DFT results

EAM (force field) predicts that Ag5Pt7 (P2/m) has a lowest zone-center optical phonon frequency (negative if imaginary) of 68.60 cm^-1.
r²SCAN predicts that Co5MnTi4 (P4/mmm) has a lowest zone-center optical phonon frequency (negative if imaginary) of 83.63 cm^-1.
PBEsol predicts that Sn2Ni2Sb (P2_1/m) has a lowest zone-center optical phonon frequency (negative if imaginary) of 61.24 cm^-1.
PBEsol gives AgY2Mg (P4/mmm) a lowest zone-center optical phonon frequency (negative if imaginary) of 91.66 cm^-1.
SevenNet-l3i5 (machine-learned potential) predicts that Nb6CP2 (C2/m) has a lowest zone-center optical phonon frequency (negative if imaginary) of 94.41 cm^-1.
PBEsol predicts that Ga4Cu2NiSr (R-3m) has a lowest zone-center optical phonon frequency (negative if imaginary) of 66.01 cm^-1.
PBEsol gives Ru5Hf4Y (P4/mmm) a lowest zone-center optical phonon frequency (negative if imaginary) of 45.45 cm^-1.
PBEsol predicts that ReNbS2Te2 (Imm2) has a lowest zone-center optical phonon frequency (negative if imaginary) of 75.75 cm^-1.
EAM (force field) gives CuPt2Co (P4/mmm) a lowest zone-center optical phonon frequency (negative if imaginary) of 79.32 cm^-1.
PET-MAD-S 1.6+D3(BJ) (machine-learned potential) gives PdPt3S8 (R-3m) a lowest zone-center optical phonon frequency (negative if imaginary) of 114.2 cm^-1.
PET-OMAD-S+D3(BJ) (machine-learned potential) gives Al4InAs4Sb (R3m) a lowest zone-center optical phonon frequency (negative if imaginary) of 34.55 cm^-1.
PBEsol gives AgSbS2 (P2/c) a lowest zone-center optical phonon frequency (negative if imaginary) of 31.39 cm^-1.